Computed values

intermediate of the gas-phase ligand exchange Nb((CH3)3CN)(N(CH3)2)3 + BCl3 → Nb((CH3)3CN)(N(CH3)2)2Cl + BCl2N(CH3)2, singlet, with both the old and the new bonds by ωB97X-D3(BJ) => Nb–N separation for the bond that undergoes scission in the reaction 2.33 Å, Mayer bond order (MBO) of the Nb–N bond cleaved during the reaction 0.27, B–Cl separation for the bond that undergoes scission in the reaction 1.89 Å, Mayer bond order (MBO) of the B–Cl bond cleaved during the reaction 0.95, r_Nb–Cl (bond formed during the reaction) 2.78 Å, Mayer bond order for the niobium–chlorine bond established in the course of the reaction 0.40